First-principles data

With r2SCAN meta-GGA, we obtain for a Ga atom (bonded to 4 O; 2.19 Å from the defect) at an O vacancy (charge +2; the missing O was bonded to 1 Ga and 2 Zn; nearest metals Zn at 1.9 Å, Zn at 2.0 Å, Ga at 2.2 Å, Zn at 3.3 Å and Ga at 3.5 Å) in low-density amorphous InGaZnO4 (5.24 g/cm³) (remark: such values missed their lab check; a learned potential made the glass) a C_Q(⁷¹Ga) of 30.4 MHz and a η_Q of 0.42.